Pd8In2As in P4/mmm
functional: DFT (r2SCAN)
electrons per atom (filled shells, As 4s): 1.6
band centre from the Fermi level (filled shells, As 4s): -12.32 eV
electrons per atom (filled shells, As 4p): 3.4
band centre from the Fermi level (filled shells, As 4p): -4.84 eV

Zn4Ga4Sn in C2/m, monoclinic
functional: DFT (r2SCAN)
electrons per atom (filled shells, Zn 3d): 10
band centre from the Fermi level (filled shells, Zn 3d): -7.75 eV
electrons per atom (filled shells, Ga 4s): 1.3
band centre from the Fermi level (filled shells, Ga 4s): -6.19 eV
electrons per atom (filled shells, Ga 4p): 2.4
band centre from the Fermi level (filled shells, Ga 4p): -3.93 eV

Mg3Ni2Sn2 in R-3m, rhombohedral
functional: DFT (r2SCAN)
electrons per atom (filled shells, Ni 3d): 9.0
band centre from the Fermi level (filled shells, Ni 3d): -2.00 eV
electrons per atom (filled shells, Sn 5s): 1.6
band centre from the Fermi level (filled shells, Sn 5s): -8.13 eV
electrons per atom (filled shells, Sn 5p): 3.7
band centre from the Fermi level (filled shells, Sn 5p): -3.44 eV

Ir6Ga3Sn2B2 in P-62m
functional: DFT (r2SCAN)
electrons per atom (filled shells, Sn 5s): 1.3
band centre from the Fermi level (filled shells, Sn 5s): -7.78 eV
electrons per atom (filled shells, Sn 5p): 2.4
band centre from the Fermi level (filled shells, Sn 5p): -3.71 eV
electrons per atom (filled shells, B 2p): 2.5
band centre from the Fermi level (filled shells, B 2p): -5.26 eV

MgNi2O4 in I41/a, tetragonal
functional: r2SCAN+U
electrons per atom (filled shells, Ni 3d): 8.0
band centre from the valence band top (filled shells, Ni 3d): -3.79 eV
electrons per atom (filled shells, O 2p): 5.1
band centre from the valence band top (filled shells, O 2p): -3.72 eV

Mo2Fe3Co in P63/mmc, hexagonal
functional: DFT (r2SCAN)
electrons per atom (filled shells, Mo 4d): 5.4
band centre from the Fermi level (filled shells, Mo 4d): -2.41 eV
electrons per atom (filled shells, Fe 3d): 6.7
band centre from the Fermi level (filled shells, Fe 3d): -2.86 eV
electrons per atom (filled shells, Co 3d): 7.7
band centre from the Fermi level (filled shells, Co 3d): -2.82 eV

La2CoPt in Amm2, orthorhombic
functional: DFT (r2SCAN)
electrons per atom (filled shells, La 5d): 2.3
band centre from the Fermi level (filled shells, La 5d): -2.10 eV
electrons per atom (filled shells, La 4f): 0.2
band centre from the Fermi level (filled shells, La 4f): -1.75 eV
electrons per atom (filled shells, Co 3d): 7.8
band centre from the Fermi level (filled shells, Co 3d): -1.55 eV

LaIrCuAl5 in Imm2
functional: DFT (r2SCAN)
electrons per atom (filled shells, La 5d): 2.2
band centre from the Fermi level (filled shells, La 5d): -2.47 eV
electrons per atom (filled shells, La 4f): 0.2
band centre from the Fermi level (filled shells, La 4f): -1.60 eV
electrons per atom (filled shells, Ir 5d): 8.2
band centre from the Fermi level (filled shells, Ir 5d): -3.42 eV

FrCuS in Cmcm, orthorhombic
functional: r2SCAN+rVV10
electrons per atom (filled shells, Cu 3d): 9.7
band centre from the valence band top (filled shells, Cu 3d): -2.16 eV
electrons per atom (filled shells, S 3p): 5.1
band centre from the valence band top (filled shells, S 3p): -2.73 eV

CeEuN2 in R-3m, rhombohedral
functional: DFT (r2SCAN)
electrons per atom (filled shells, Ce 5d): 1.6
band centre from the Fermi level (filled shells, Ce 5d): -2.83 eV
electrons per atom (filled shells, Ce 4f): 0.9
band centre from the Fermi level (filled shells, Ce 4f): -1.71 eV
electrons per atom (filled shells, Eu 5d): 1.1
band centre from the Fermi level (filled shells, Eu 5d): -2.43 eV

ordered Hf1.5Zr0.5Zn in P4/mmm, tetragonal
functional: DFT (r2SCAN)
electrons per atom (filled shells, Hf 5d): 3.3
band centre from the Fermi level (filled shells, Hf 5d): -1.79 eV
electrons per atom (filled shells, Zr 4d): 3.2
band centre from the Fermi level (filled shells, Zr 4d): -1.49 eV
electrons per atom (filled shells, Zn 3d): 9.9
band centre from the Fermi level (filled shells, Zn 3d): -7.41 eV

Ca3Rh2Zn4 in C2/m, monoclinic
functional: DFT (r2SCAN)
electrons per atom (filled shells, Rh 4d): 9.0
band centre from the Fermi level (filled shells, Rh 4d): -1.96 eV
electrons per atom (filled shells, Zn 3d): 10
band centre from the Fermi level (filled shells, Zn 3d): -7.26 eV

Cs2Er2NpS6 in C2/m, monoclinic
functional: r2SCAN+rVV10
electrons per atom (filled shells, Cs 5p): 6.0
band centre from the valence band top (filled shells, Cs 5p): -8.14 eV
electrons per atom (filled shells, Er 5d): 1.8
electrons per atom (filled shells, Np 6d): 2.3
electrons per atom (filled shells, Np 5f): 3.9
band centre from the valence band top (filled shells, Np 5f): -0.53 eV

Ta2V4Au3C3 in C2/c
functional: DFT (r2SCAN)
electrons per atom (filled shells, Ta 5d): 3.9
band centre from the Fermi level (filled shells, Ta 5d): -3.53 eV
electrons per atom (filled shells, V 3d): 3.9
band centre from the Fermi level (filled shells, V 3d): -2.46 eV
electrons per atom (filled shells, Au 5d): 9.6
band centre from the Fermi level (filled shells, Au 5d): -4.98 eV

MgIr2Si in P4/mmm
functional: DFT (r2SCAN)
electrons per atom (filled shells, Ir 5d): 8.3
band centre from the Fermi level (filled shells, Ir 5d): -3.35 eV
electrons per atom (filled shells, Si 3p): 2.8
band centre from the Fermi level (filled shells, Si 3p): -5.77 eV

Cu3AgAu4 in Pmma
functional: DFT (r2SCAN)
electrons per atom (filled shells, Cu 3d): 9.8
band centre from the Fermi level (filled shells, Cu 3d): -2.42 eV
electrons per atom (filled shells, Ag 4d): 9.8
band centre from the Fermi level (filled shells, Ag 4d): -4.90 eV
electrons per atom (filled shells, Au 5d): 9.8
band centre from the Fermi level (filled shells, Au 5d): -4.68 eV

Ti2IrGa3 in P63/mmc, hexagonal
functional: DFT (r2SCAN)
electrons per atom (filled shells, Ga 4p): 2.3
band centre from the Fermi level (filled shells, Ga 4p): -3.72 eV

TaMnRuIr in F-43m, cubic
functional: DFT (r2SCAN)
electrons per atom (filled shells, Ta 5d): 3.8
band centre from the Fermi level (filled shells, Ta 5d): -3.66 eV
electrons per atom (filled shells, Mn 3d): 5.5
band centre from the Fermi level (filled shells, Mn 3d): -3.04 eV
electrons per atom (filled shells, Ru 4d): 7.4
band centre from the Fermi level (filled shells, Ru 4d): -2.88 eV

La2Pd4As3Te in P-4m2, tetragonal
functional: DFT (r2SCAN)
electrons per atom (filled shells, La 5d): 2.0
band centre from the Fermi level (filled shells, La 5d): -2.77 eV
electrons per atom (filled shells, La 4f): 0.2
band centre from the Fermi level (filled shells, La 4f): -1.86 eV
electrons per atom (filled shells, Pd 4d): 9.2
band centre from the Fermi level (filled shells, Pd 4d): -3.52 eV

Rb2SrNpO4 in P2/m, monoclinic
functional: r2SCAN+U
electrons per atom (filled shells, Rb 4p): 5.9
band centre from the valence band top (filled shells, Rb 4p): -11.75 eV
electrons per atom (filled shells, Np 6d): 1.5
band centre from the valence band top (filled shells, Np 6d): -3.40 eV
electrons per atom (filled shells, Np 5f): 3.8
band centre from the valence band top (filled shells, Np 5f): -1.00 eV

RbKZrF6 in P-31c
functional: DFT (r2SCAN)
electrons per atom (filled shells, F 2p): 5.6
band centre from the valence band top (filled shells, F 2p): -0.79 eV

V4Ga3Al2 in C2/m, monoclinic
functional: DFT (r2SCAN)
electrons per atom (filled shells, V 3d): 4.0
band centre from the Fermi level (filled shells, V 3d): -1.79 eV
electrons per atom (filled shells, Ga 4s): 1.1
band centre from the Fermi level (filled shells, Ga 4s): -7.08 eV
electrons per atom (filled shells, Ga 4p): 2.4
band centre from the Fermi level (filled shells, Ga 4p): -3.88 eV

SrCa2MgBr8 in P2/m, monoclinic
functional: r2SCAN+rVV10
electrons per atom (filled shells, Br 4p): 5.8
band centre from the valence band top (filled shells, Br 4p): -1.31 eV

Cu8AlSi2 in Immm
functional: DFT (r2SCAN)
electrons per atom (filled shells, Cu 3d): 9.7
band centre from the Fermi level (filled shells, Cu 3d): -3.68 eV
electrons per atom (filled shells, Al 3p): 2.9
band centre from the Fermi level (filled shells, Al 3p): -3.83 eV
electrons per atom (filled shells, Si 3p): 3.5
band centre from the Fermi level (filled shells, Si 3p): -4.41 eV